Computed values

CrPSe<sub>4</sub> (space group P-1, no. 2) / r2SCAN+rVV10 / mean Bader basin volume (Cr) 11.4 Å³ / mean Bader basin volume (P) 14.8 Å³ / mean Bader basin volume (Se) 31.0 Å³